Computed values

| Compound | Space group | Method | Result |
|---|---|---|---|
| ordered Sc$_{0.8}$In$_{0.2}$N | R-3m | vdW-DF-cx | directionally averaged hole effective mass (harmonic mean) 0.387 m0 |
| Al3 As2 P1 | I-4m2 | optB88-vdW | directionally averaged hole effective mass (harmonic mean) 0.276 m0; Hill-averaged shear modulus G$_H$ 44.34 GPa; VRH Young's modulus 110.5 GPa; elastic tensor component C$_{11}$ 140.1 GPa; elastic tensor component C$_{12}$ 25.32 GPa |